Simulation summary

1. AlMe2Cl adsorbed on TiN(111), with a full layer of NH in the places of the next N, coverage 1.08 per nm², intact: vdW-DF2 (remark: an idealized termination; a bond of the surface opens) shortest adsorbate–surface Al–N distance 1.99 Å